Calculated properties

| Compound | System | Theory | Remark | Maxwellian-averaged ionization rate coefficient at an electron temperature of 2 eV [m³/s] | Maxwellian-averaged ionization rate coefficient at an electron temperature of 3 eV [m³/s] | Maxwellian-averaged ionization rate coefficient at an electron temperature of 5 eV [m³/s] | Maxwellian-averaged ionization rate coefficient at an electron temperature of 10 eV [m³/s] |
|---|---|---|---|---|---|---|---|
| gaseous ZrCl4(NH3) | name: amminetetrachlorozirconium | binary-encounter-Bethe (BEB) theory on G0W0 levels//ωB97X-D3(BJ) | not checked against measurements | 4e-16 | 4e-15 | 2.8e-14 | 1.5e-13 |
| gaseous ZrOI | name: iodooxozirconium | binary-encounter-Bethe (BEB) theory on G0W0 levels//ωB97X-D3(BJ) | not checked against measurements | 1.1e-15 | 6.3e-15 | 3.1e-14 | 1.2e-13 |
| gaseous Ti(OMe)4(AsH3) | name: (arsine)tetramethoxotitanium | binary-encounter-Bethe (BEB) theory on G0W0 levels//ωB97X-D3(BJ) | not checked against measurements | 6.9e-16 | 5.8e-15 | 3.8e-14 | 2e-13 |
| gaseous Mg(OAc)2 | name: bis(acetato)magnesium | binary-encounter-Bethe (BEB) theory on G0W0 levels//ωB97X-D3(BJ) | not checked against measurements | 2e-16 | 2.1e-15 | 1.7e-14 | 1e-13 |
| gaseous Rh(OAc)3 | name: tris(acetato)rhodium | binary-encounter-Bethe (BEB) theory on G0W0 levels//ωB97X-D3(BJ) | not checked against measurements | 5.2e-16 | 4.6e-15 | 3.2e-14 | 1.8e-13 |
| gaseous Si(SiMe3)Cl2 | name: dichloro(trimethylsilyl)silicon | binary-encounter-Bethe (BEB) theory on G0W0 levels//ωB97X-D3(BJ) | not checked against measurements | 7e-16 | 5.4e-15 | 3.4e-14 | 1.7e-13 |
| gaseous Mo(vtms)(CO)4 | name: tetracarbonyl(vinyltrimethylsilane)molybdenum | binary-encounter-Bethe (BEB) theory on G0W0 levels//ωB97X-D3(BJ) | not checked against measurements; a structure keeps a stray imaginary mode | 1.6e-15 | 9.6e-15 | 5.3e-14 | 2.6e-13 |
| gaseous GaH2(NH2) | name: amidodihydridogallium | binary-encounter-Bethe (BEB) theory on G0W0 levels//ωB97X-D3(BJ) | not checked against measurements | 1.9e-16 | 1.5e-15 | 9.7e-15 | 4.8e-14 |
| gaseous WPhF5 | name: pentafluoro(phenyl)tungsten | binary-encounter-Bethe (BEB) theory on G0W0 levels//ωB97X-D3(BJ) | not checked against measurements | 3.7e-16 | 3.2e-15 | 2.3e-14 | 1.3e-13 |
| gaseous SiH(NMe2) | name: (dimethylamido)hydridosilicon | binary-encounter-Bethe (BEB) theory on G0W0 levels//ωB97X-D3(BJ) | not checked against measurements | 6.1e-16 | 3.9e-15 | 2.1e-14 | 9.8e-14 |
| gaseous CF2CFCF2 | name: pentafluoroallyl radical | binary-encounter-Bethe (BEB) theory on G0W0 levels//ωB97X-D3(BJ) | not checked against measurements | 1.6e-16 | 1.1e-15 | 7.6e-15 | 4.9e-14 |
| gaseous CoCl | name: cobalt monochloride | binary-encounter-Bethe (BEB) theory on G0W0 levels//ωB97X-D3(BJ) | not checked against measurements | 3.1e-16 | 2.2e-15 | 1.2e-14 | 5.5e-14 |
| gaseous GeCl3(OH) | name: trichloro(hydroxy)germane | binary-encounter-Bethe (BEB) theory on G0W0 levels//ωB97X-D3(BJ) | not checked against measurements | 1.8e-16 | 2e-15 | 1.6e-14 | 9.3e-14 |
| gaseous SnF3(NH2) | name: amidotrifluorotin | binary-encounter-Bethe (BEB) theory on G0W0 levels//ωB97X-D3(BJ) | not checked against measurements | 5.1e-17 | 6.6e-16 | 6.3e-15 | 4.4e-14 |
| gaseous norbornadiene | name: bicyclo[2.2.1]hepta-2,5-diene | binary-encounter-Bethe (BEB) theory on G0W0 levels//ωB97X-D3(BJ) | not checked against measurements | 5.5e-16 | 4e-15 | 2.5e-14 | 1.2e-13 |
| gaseous V(SiMe3)Cl3 | name: trichloro(trimethylsilyl)vanadium | binary-encounter-Bethe (BEB) theory on Hartree-Fock orbitals with an ωB97M-V threshold | not checked against measurements | 3.9e-16 | 3.6e-15 | 2.7e-14 | 1.5e-13 |